Simulation summary

formula, space group, functional, density of states within about 0.4 eV of the Fermi level [states/eV per atom]
CaMg2Au2 intermetallic, "P4/mmm, #123", rMS-RPBEl, 0.440